First-principles data

Si-I, Se<sub>Si</sub>-Cl<sub>i</sub> pair, charge 0, spin 1/2, about Cs symmetry, nucleus: Si with 4 Si at 2.35 to 2.37 Å, 5.82 Å from the atom with the most spin, mean of 2 alike by PBEsol on HSE06 geometries (remark: probably depends on the cell's size; sensitive to the k-mesh; the isotropic part lacks core polarization) -> ²⁹Si isotropic hyperfine coupling constant -19.1 MHz, anisotropic ²⁹Si hyperfine constant b (A∥ = a + 2b) -0.29 MHz
4H-SiC (P63mc), Mg on Si's site next to N on C's site, 4H polytype, charge 0, spin 1/2, on the hexagonal site of C and the quasi-cubic site of Si, about C1 symmetry, nucleus: Si with 4 C at 1.85 to 1.88 Å, 1.85 Å from the atom with the most spin, mean of 2 alike by DD-PBE0 on HSE06 geometries (remark: the isotropic part lacks core polarization) -> ²⁹Si isotropic hyperfine coupling constant 24.0 MHz, anisotropic ²⁹Si hyperfine constant b (A∥ = a + 2b) -0.70 MHz
β-Si<sub>3</sub>N<sub>4</sub>, Os<sub>Si</sub> center, charge +2, spin 1, about Cs symmetry, nucleus: Si with 4 N at 1.71 to 1.79 Å, 3.1 Å from the atom with the most spin, mean of 2 alike by DD-PBE0 on HSE06 geometries (remark: the ground state is unsure; the isotropic part lacks core polarization) -> ²⁹Si isotropic hyperfine coupling constant -6.36 MHz, anisotropic ²⁹Si hyperfine constant b (A∥ = a + 2b) -0.97 MHz
low quartz (SiO<sub>2</sub>), Al<sub>Si</sub>-Ga<sub>Si</sub> pair, charge -1, spin 1/2, about C1 symmetry, nucleus: Si with 4 O at 1.58 to 1.63 Å, 3.67 Å from the atom with the most spin by r2SCAN on HSE06 geometries (remark: the isotropic part lacks core polarization) -> ²⁹Si isotropic hyperfine coupling constant 1.62 MHz, anisotropic ²⁹Si hyperfine constant b (A∥ = a + 2b) -0.28 MHz